[r2SCAN+rVV10] Pt₄CoAl₅ [P4/mmm], in the Rh₄CoAl₅ lattice: net magnetic moment μ = 0.1 μ_B/atom
[DFT-LDA] PtNi₆Ge [P6̄m2], (0001)-layered antiferromagnetic order: net magnetic moment μ = 0.1 μ_B/atom
[DFT (PBEsol)] Fe₃Co [Immm], +1.5% (010) biaxial strain: net magnetic moment μ = 2.3 μ_B/atom; vs expt.: unstrained Fe3Co (phase not stated): saturation moment per atom 2.5 μB (approximate peak value of Fe-Co alloys near this composition)
[r2SCAN meta-GGA] TiTaFePt [F4̄3m], in the TiTaFeCo lattice: net magnetic moment μ = 0.4 μ_B/atom